Calculated properties

| formula | symmetry | case | theory | remark | result |
|---|---|---|---|---|---|
| amorphous In-Ga-Zn oxide (In:Ga:Zn = 1:1:2) | - | Zn atom (bonded to 4 O; 2.99 Å from the defect) at interstitial H (charge -1; as H on metal; nearest metals Zn at 1.7 Å, Zn at 1.7 Å, Ga at 2.5 Å, Zn at 3.0 Å and Ga at 3.2 Å) | r2SCAN | not checked against measurements; a learned potential made the glass; usually not the lowest form at this charge; without the cell's charged background, about 0.2 eV higher per unit of positive charge; with the core hole its sign may differ | initial-state Zn 1s core-level binding energy shift relative to the Zn average in the defect-free film -0.05 eV; initial-state Zn 1s core-level shift (CLS) from the same atom's binding energy in the pristine structure 0.00 eV |
| Si(100)-(2×1):H with one H per dimer atom | - | reaction GeCl4 → GeCl3* + Cl*, 1.18 nm² slab cell, gas phase at 10 Pa | transition-state theory on HSE06-D3(BJ)//r²SCAN+rVV10 | r2SCAN+rVV10 missed its lab check on sticking probabilities; with estimated vibrations | log10(net TOF / s⁻¹) at 150 °C, without competing reactions -23.2; log10(net TOF / s⁻¹) at 250 °C, without competing reactions -18.7; log10(net TOF / s⁻¹) at 350 °C, without competing reactions -15.6; log10(net TOF / s⁻¹) at 450 °C, without competing reactions -13.3 |
| Ta(NMe2)5 adsorbed on bare Mo(110) | - | coverage 0.89 per nm², reacted: split into TaC8H24N4 (on Mo) and C2H6N (on Mo), 1 Ta-N bond opened | rev-vdW-DF2 | the same calculation in r2SCAN+rVV10 missed its lab check; other products may be lower | energy of reactive adsorption from the gas phase, negative for exothermic adsorption -2.69 eV |
| the Al-terminated θ-CuAl2(110) / 4 atomic planes of bcc Mo(110) / Al-terminated θ-CuAl2(110) junction | - | listed from the bottom up, matched at 5:15:5 surface cells, strained by up to 3.6%, each crystal's close-packed rows turned from the last one's by 2° then 2° | RPBE | the same calculation in r2SCAN missed its lab check; an idealized interface | W_adh between Mo and the upper CuAl2 slab 2.56 J/m^2 |
| gas-phase reaction CH2Cl2 → CHCl2 + H | - | - | a collision-limit estimate on CCSD(T)//PBE0-D3(BJ) | not checked against measurements | upper limit of log10 k∞ (k∞ in s⁻¹) at 200 °C -27.3; upper limit of log10 k∞ (k∞ in s⁻¹) at 300 °C -19.6; upper limit of log10 k∞ (k∞ in s⁻¹) at 400 °C -14.1 |
| NF3 adsorbed on hydroxylated anatase TiO2(001), with 4.7 terminal OH per nm² | - | coverage 0.78 per nm², intact | r²SCAN+rVV10 | the real surface's reconstruction is left out; at best metastable, as a reacted form is lower in r2SCAN+rVV10 | energy cost of deforming the surface to its adsorbed geometry 0.01 eV; E(adsorbate in adsorbed geometry) − E(relaxed free adsorbate) 0.01 eV; interaction energy of the deformed adsorbate and surface -0.30 eV; E_ads,nl (nonlocal dispersion part of the adsorption energy) -0.16 eV; ZPE change on adsorption 0.02 eV; highest harmonic wavenumber of the adsorbate 1039 1/cm |
| reaction GeH(OH)2(g) + e⁻ → Ge(OH)2⁺(g) + H(g) + 2e⁻ | - | - | PBE0-D3(BJ)//ωB97X-D3(BJ) | not checked against measurements | thermodynamic threshold energy at 0 K 10.68 eV |
| IrF adsorbed on Ir(211) precovered with 5.5 H per nm² | - | 1.09 nm² cell | r²SCAN+rVV10//rev-vdW-DF2 | the same calculation in rev-vdW-DF2 missed its lab check on clean surfaces | E_f [reference phases: Ir(s), HF(g), H2(g)] 0.28 eV; change in adsorbate binding energy from the clean surface (positive = weakened, negative = strengthened) 0.63 eV |
| InGaZnO4 (R3m) with Zr on 25% of the In sites (3.1×10²¹ cm⁻³) | - | crystal with Ga and Zn in separate layers, periodic array of neutral dopants, at the undoped r2SCAN lattice, no spin-orbit coupling | r2SCAN | not checked against measurements | penetration of the Fermi level into the rigid conduction band of the undoped host filled with as many electrons 1.979 eV; DOS at the Fermi level in the rigid-band approximation (undoped host, same electron density) 3.4e+21 per eV per cm³ |
| InGaZnO4 in a low-density amorphous state at 5.24 g/cm³ | - | O atom (bonded to 1 In and 2 Zn; 2.64 Å from the defect) at interstitial H (charge -1; as H on metal; nearest metals In at 1.9 Å, In at 2.1 Å, Ga at 3.1 Å, Zn at 3.3 Å and Zn at 3.5 Å) | LAK on r²SCAN geometries | such values missed their lab check; a learned potential made the glass; usually not the lowest form at this charge | ¹⁷O quadrupolar coupling constant C_Q 4.59 MHz |
| Cu (copper) | Fm-3m | I_i, kick-out configuration with I on the Cu site, in equilibrium with 1 bar HI and 1 bar H2, provided no compound precipitates | RPBE on rescaled r²SCAN geometries | not checked against measurements; the small cell strains the interstitial, raising its energy | log10 of the iodine solubility (atoms per host atom) at 100 °C -81.6; log10 of the iodine solubility (atoms per host atom) at 400 °C -47.0; log10 of the iodine solubility (atoms per host atom) at 800 °C -30.8 |
| α-AlF3(01-12) at its sixfold site | - | ligand transfer F* + SiCl4 → Cl* + SiFCl3, which hands Cl to a top Al atom (originally bonded to 6 F; already with 1 Cl in place of as many F), 1.92 nm² cell | rev-vdW-DF2//r²SCAN+rVV10 | not checked against measurements; the product has a lower form | reaction energy from the separated reactants to the separated products 1.49 eV; desorption energy of the gaseous reaction product 1.04 eV |
| zincblende aluminum arsenide | - | Si_i | DD-RSH-CAM | a lower state may be missing; a charge may not be stable; this method missed its lab check on levels | ZPL (h⁺ capture at q = +1) 1.37 eV; E_rel (h⁺ capture at q = +1) 0.35 eV; average phonon energy for hole capture in charge state +1 31 meV; Huang–Rhys factor (lower bound) for hole capture in the +1 charge state 11.3; classical barrier ΔEb for non-radiative hole capture in the +1 charge state 0.73 eV; PL band maximum ħω_max for radiative capture of a VBM hole in charge state +1 1.02 eV |
| gas-phase reaction Cu(NEt2) → Cu(NHEt) + C2H4 | - | - | transition-state theory on ωB97M-V//PBE0-D3(BJ) | not checked against measurements; the program warned about an electronic state | log10(k∞/s⁻¹) at 200 °C -13.0; log10(k∞/s⁻¹) at 300 °C -8.3; log10(k∞/s⁻¹) at 400 °C -5.0 |
| amorphous Si3N4, surface groups: 4.3 NH2/nm² + 4.3 NH/nm² | - | inhibitor layer of methanethiol (bound by MeSH + NH2* → CH3S* + NH3), simulation cell cross-section 1.16 nm² | rev-vdW-DF2//r²SCAN+rVV10 | r2SCAN+rVV10 missed its lab check on layers' densities and losses; one patch of a glass that a learned potential made; the slab has a lower form; this layer may not form | saturation density of molecules, until sites are exhausted or further molecules bind over 0.5 eV more weakly than the first 3.4 molecules per nm² |
| tetragonal (P42/nmc) ZrO2 with Ge on 25% of the cation sites | - | stress-free, one quasi-random Zr24Ge8O64 cell | HSE06 | not checked against measurements; the tetragonal cell is distorted, and is tetragonal only on average | shortest edge length of the pseudo-cubic unit cell 5.010 Å; intermediate pseudocubic lattice parameter 5.030 Å; longest cell edge in the pseudocubic setting 5.293 Å |
| gas-phase reaction Zr(MeCp)2Me(OMe) + H2O → Zr(MeCp)2Me(OH) + MeOH | - | - | PBE0-D3(BJ) | not checked against measurements; the saddle lies below the separated products; the barrier from the reactants' complex may be much higher | ΔH‡ (298 K), one step, relative to separated reactants 9.8 kJ/mol; activation entropy ΔS‡ at 298 K and 1 bar, elementary step, referenced to the isolated reactants -172 J/(mol K) |
| Zr(NMe2)4 adsorbed on hydroxylated rutile SnO2(110), with 4.7 terminal OH and 4.7 bridging OH per nm² | - | coverage 0.78 per nm², intact | r²SCAN+rVV10 | not checked against measurements; the gap nearly closes, so it's sensitive to the cell and method; depends on the slab's thickness; at best metastable, as a reacted form is lower in r2SCAN+rVV10 | binding energy to the surface (negative if bound) -1.07 eV |
| MgF2(110) | - | ligand transfer F* + SiHCl(CH3)2 → Cl* + SiHF(CH3)2, which hands Cl to a top Mg atom (originally bonded to 5 F), 1.58 nm^2 surface supercell | r²SCAN+rVV10 | not checked against measurements | adsorption energy before reaction (negative if bound) -1.01 eV; reaction energy before product desorption, relative to the separated reactants -0.62 eV |
| a Ti vacancy in a stack of monoclinic HfO2(001) between Ti3AlC(001) electrodes | - | in the electrode's outer plane at interface 1, at a site bonded to 4 Al + 1 C + 1 O, 7.5×10¹³ per cm² | r2SCAN | one site in one model; includes another atom's leaving its site; far spins add noise; not checked against measurements | formation energy at the electrode's Fermi level (against hcp Ti) 2.88 eV |
| isolated neutral Tc–Cd atom pair | - | head-on impact, CM-frame energies, lowest electronic state obtained | scalar-relativistic ωB97M-V | not checked against measurements | closest-approach distance at 1000 eV 0.698 Å; closest-approach distance at 3000 eV 0.4983 Å |
| bulk ScF3 | Pm-3m | etch reaction ScF3(s) + 3 HBr(g) → ScBr3(g) + 3 HF(g) | RPBE//r²SCAN+rVV10 | only r2SCAN+rVV10 has a lab check's verdict | overall reaction energy per removed atom 2.92 eV |
| initially bare m-HfO2(-111) after substitution of 3.1 O/nm² by 2 Br per O removed | - | reaction O(surface) + 2 HBr(g) → 2 Br(surface) + H2O(g), 1.31 nm^2 surface supercell | r²SCAN+rVV10 | not checked against measurements | mean energy of reaction for building up this coverage from zero -1.86 eV; average reaction energy from 1.5 per nm² to this coverage -1.35 eV |
| aqueous cleavage of the Si-O bond of SiF2-O in the ring SiF2O(SiH2O)4 (a cluster model of SiO2) by H3PO4 | - | associative pathway, 3 additional explicit waters, etchant concentration 1 mol/L | ωB97M-V/SMD//B3LYP-D4 | this method missed its lab check | gas-phase ΔEel part of the activation Gibbs energy at 25 °C -107.4 kJ/mol; continuum solvation correction ΔΔG_solv to the free-energy barrier at 25 °C 83.3 kJ/mol; zero-point correction to the Gibbs free energy barrier at 25 °C 8.6 kJ/mol; thermal enthalpy part of the Gibbs energy barrier at 25 °C -3.6 kJ/mol; entropy correction (-TΔS) to the Gibbs activation energy at 25 °C 68.6 kJ/mol |